Calculated properties

In₂Ga₄AlSb₇ [No. 44], Ga_In⁰ center, cell size N_atoms = 28 by DFT (r2SCAN) -> mean outward displacement of first-shell atoms from the defect site -0.134 angstrom, largest displacement of a host atom 0.154 angstrom
SrMnTeO₆ [No. 149], (11-20) face, 7.6 Å thick film by DFT (r2SCAN) -> E_vac − E_VBM 6.2 eV
Cr₂PdTe₆ [No. 162], sheet, 2 ML by MS-B86bl -> calculated E_g 0.0 eV
Ga₂Al₃O₈ [No. 12], (100) face, 4.5 Å thick film by DFT (r2SCAN) -> calculated E_g 0.0 eV